First-principles data

Crystal; Space group; Theory; Density of states within about 0.2 eV of the Fermi level [states/eV per atom]
tetragonal Nb2Pt3; I4/mmm; DFT-PBEsol; 0.545
orthorhombic CSr3; Cmme; DFT-HSE06; 0.721